Calculated properties

Ge₇C [Cm, No. 8] was studied in SevenNet-0 (machine-learned potential) (remark: doubtful: it relaxed to a cell whose proportions differ from the given one's by over 8%), where its G_VRH equals 18.23 GPa, its E_VRH equals 49.19 GPa, its Poisson's ratio from the Hill-averaged bulk and shear moduli equals 0.349, its empirically estimated Vickers hardness equals 2.752 GPa, its longitudinal sound speed in the polycrystalline material equals 3.802 km s⁻¹ and its v_t (polycrystal) equals 1.829 km s⁻¹.

Al₂CuPt₂Ru [P4̄m2, No. 115] was studied in PET-MAD-S 1.6 (machine-learned potential), where its G_VRH equals 15.21 GPa, its E_VRH equals 44.16 GPa, its elastic constant C11 equals 171.6 GPa, its elastic constant C12 equals 134.7 GPa, its elastic constant C13 equals 145.6 GPa and its elastic constant C33 equals 188.4 GPa.

Within DFT (PBEsol), PbF₂ [P4₂/mnm, No. 136] is found to have a G_VRH of 11.95 GPa, an E_VRH of 33.57 GPa, an energy relative to the fluorite phase of 74.09 meV/atom and a Poisson's ratio from the Hill-averaged bulk and shear moduli of 0.405. Experiment gives PbF2 (fluorite, Fm-3m) a shear modulus of 22.97 GPa (300 K, Hill average of single-crystal elastic constants, ultrasonic pulse). Experiment gives PbF2 (phase not stated) a Young's modulus of 59.8 GPa. Experiment gives PbF2 (β, Fm-3m) a Poisson's ratio of 0.33.

Pt₃AgYb₄Sb₄ [P4̄3m, No. 215] was studied in PET-OMat-S (machine-learned potential), where its G_VRH equals 36.47 GPa, its E_VRH equals 96.55 GPa, its highest Gamma-point phonon wavenumber of the calculated cell equals 156.7 cm^-1, its mixing enthalpy with respect to F4̄3m YbPtSb and F4̄3m YbAgSb equals -8.589 meV/atom, its Poisson's ratio from the Hill-averaged bulk and shear moduli equals 0.324 and its longitudinal sound speed in the polycrystalline material equals 3.587 km s⁻¹.

Within PET-OMat-S (machine-learned potential), Cd₇S₄Se₃ [R3m, No. 160] is found to have a G_VRH of 16.56 GPa, an E_VRH of 44.65 GPa, an elastic constant C11 of 72.20 GPa, an elastic constant C12 of 40.81 GPa, an elastic constant C13 of 33.41 GPa and an elastic constant C33 of 82.01 GPa.

Within DFT (PBEsol), Al₅PAs₃Sb [Imm2, No. 44] is found to have a G_VRH of 37.77 GPa, an E_VRH of 96.11 GPa, a Poisson's ratio from the Hill-averaged bulk and shear moduli of 0.272, an empirically estimated Vickers hardness of 5.704 GPa and a longitudinal sound speed in the polycrystalline material of 5.773 km s⁻¹.

Sc₃Te [Cmcm, No. 63] was studied in PET-OMAD-S (machine-learned potential), where its G_VRH equals 37.12 GPa, its E_VRH equals 93.62 GPa, its Poisson's ratio from the Hill-averaged bulk and shear moduli equals 0.261, its longitudinal sound speed in the polycrystalline material equals 4.904 km s⁻¹, its v_t (polycrystal) equals 2.788 km s⁻¹ and its θ_D from elastic constants equals 325.3 K.

AlKSe₂ [C2, No. 5] was studied in PET-MAD-S 1.6 (machine-learned potential), where its G_VRH equals 5.68 GPa, its E_VRH equals 15.17 GPa, its highest Gamma-point phonon wavenumber of the calculated cell equals 453.8 cm^-1, its Poisson's ratio from the Hill-averaged bulk and shear moduli equals 0.336, its longitudinal sound speed in the polycrystalline material equals 2.916 km s⁻¹ and its v_t (polycrystal) equals 1.449 km s⁻¹.

Within PET-MAD-S 1.6 (machine-learned potential), Ba3Mg2As4 [C2/m] is found to have a G_VRH of 26.87 GPa, an E_VRH of 65.93 GPa, a Poisson's ratio from the Hill-averaged bulk and shear moduli of 0.227, a longitudinal sound speed in the polycrystalline material of 4.017 km s⁻¹, a v_t (polycrystal) of 2.388 km s⁻¹ and a θ_D from elastic constants of 254.0 K.

Within GFN1-xTB (tight binding), In₃P₂As [P4̄m2, No. 115] is found to have a G_VRH of 19.48 GPa, an E_VRH of 52.93 GPa, an elastic constant C11 of 93.14 GPa, an elastic constant C12 of 41.09 GPa, an elastic constant C13 of 53.15 GPa and an elastic constant C33 of 81.64 GPa.

SnPb₄Se₅ [C2/m, No. 12] was studied in PET-MAD-S 1.6 (machine-learned potential), where its G_VRH equals 22.70 GPa, its E_VRH equals 58.77 GPa, its Poisson's ratio from the Hill-averaged bulk and shear moduli equals 0.294, its longitudinal sound speed in the polycrystalline material equals 3.194 km s⁻¹, its v_t (polycrystal) equals 1.724 km s⁻¹ and its θ_D from elastic constants equals 186.1 K.

Within PET-MAD-S 1.6 (machine-learned potential), PtYLaGe [Amm2, No. 38] is found to have a G_VRH of 29.35 GPa, an E_VRH of 77.63 GPa, a Poisson's ratio from the Hill-averaged bulk and shear moduli of 0.323, a longitudinal sound speed in the polycrystalline material of 3.656 km s⁻¹, a v_t (polycrystal) of 1.871 km s⁻¹ and a θ_D from elastic constants of 214.8 K.

Within PET-OMAD-S (machine-learned potential), TiV5C4N2 [C2] is found to have a G_VRH of 172.1 GPa, an E_VRH of 426.8 GPa, a highest Gamma-point phonon wavenumber of the calculated cell of 706.0 cm^-1, a mixing enthalpy with respect to Immm Ti₃C₂N and Immm V₃C₂N of 4.012 meV/atom, a Poisson's ratio from the Hill-averaged bulk and shear moduli of 0.240 and a longitudinal sound speed in the polycrystalline material of 9.202 km s⁻¹.

AlAgPdPt [P4mm, No. 99] was studied in PET-OMat-S (machine-learned potential), where its G_VRH equals 51.88 GPa, its E_VRH equals 138.7 GPa, its elastic constant C11 equals 225.3 GPa, its elastic constant C12 equals 78.42 GPa, its elastic constant C13 equals 119.3 GPa and its elastic constant C33 equals 187.1 GPa.

Within DFT (PBEsol), CoCsO₂ [P4/nmm, No. 129] (remark: not the ground state; doubtful: it relaxed to a cell whose proportions differ from the given one's by over 8%) is found to have a G_VRH of 16.11 GPa, an E_VRH of 42.39 GPa, an elastic constant C11 of 79.93 GPa, an elastic constant C12 of 70.65 GPa, an elastic constant C13 of 24.69 GPa and an elastic constant C33 of 29.56 GPa.

Within DFT (PBEsol), AlNaSTe [I2₁2₁2₁, No. 24] is found to have a G_VRH of 11.49 GPa, an E_VRH of 30.04 GPa, a highest Gamma-point phonon wavenumber of the calculated cell of 432.4 cm^-1, a Poisson's ratio from the Hill-averaged bulk and shear moduli of 0.308, a longitudinal sound speed in the polycrystalline material of 3.561 km s⁻¹ and a v_t (polycrystal) of 1.877 km s⁻¹.